gaseous WF4(OH)⁻, triplet, anion of: tetrafluoro(hydroxo)tungsten
functional: ωB97X-D3(BJ)
remark: a ground state's spin is unsure
Hirshfeld charge q(W): 0.55 e
minimum Hirshfeld charge on a single F atom: -0.39 e
most positive Hirshfeld charge on a single F atom: -0.29 e
Hirshfeld charge on the OH ligand: -0.22 e
Hirshfeld spin population on the W atom: 1.64
lowest spin population on an individual fluorine atom from Hirshfeld analysis: 0.06

gaseous WCl5⁺, singlet, cation of: tungsten pentachloride
functional: ωB97X-D3(BJ)
Hirshfeld charge q(W): 0.67 e
minimum Hirshfeld charge on a single Cl atom: 0.03 e
most positive Hirshfeld charge on a single Cl atom: 0.09 e

gaseous WF3(OH)⁻, doublet, anion of: trifluoro(hydroxo)tungsten
functional: ωB97X-D3(BJ)
Hirshfeld charge q(W): 0.17 e
minimum Hirshfeld charge on a single F atom: -0.35 e
most positive Hirshfeld charge on a single F atom: -0.27 e
Hirshfeld charge on the OH ligand: -0.22 e
Hirshfeld spin population on the W atom: 0.86
lowest spin population on an individual fluorine atom from Hirshfeld analysis: 0.00

gaseous WHCl⁺, quartet, cation of: chlorohydridotungsten
functional: ωB97X-D3(BJ)
Hirshfeld charge q(W): 0.92 e
Hirshfeld charge q(H): -0.03 e
Hirshfeld charge q(Cl): 0.11 e
Hirshfeld spin population on the W atom: 2.91
Hirshfeld spin population on the H atom: 0.02
Hirshfeld spin population on the Cl atom: 0.07

gaseous WF6(NMe3), name: hexafluoro(trimethylamine)tungsten
functional: ωB97X-D3(BJ)
Hirshfeld charge q(W): 0.91 e
Hirshfeld charge per F atom: -0.19 e
Hirshfeld charge on the trimethylamine ligand: 0.24 e

gaseous WS2⁻, quartet, anion of: tungsten disulfide
functional: ωB97X-D3(BJ)
Hirshfeld charge q(W): 0.03 e
Hirshfeld charge per S atom: -0.51 e
Hirshfeld spin population on the W atom: 2.99
Hirshfeld atomic spin population of each S: 0.01

gaseous WBr4, name: tungsten tetrabromide
functional: ωB97X-D3(BJ)
Hirshfeld charge q(W): 0.36 e
Hirshfeld charge per Br atom: -0.09 e
Hirshfeld spin population on the W atom: 1.49
Hirshfeld atomic spin population of each Br: 0.13

gaseous W(NH2)3, name: triamidotungsten
functional: ωB97X-D3(BJ)
Hirshfeld charge q(W): 0.47 e
Hirshfeld charge on each NH2 ligand: -0.16 e
Hirshfeld spin population on the W atom: 2.72
spin population on each amido ligand from Hirshfeld analysis: 0.09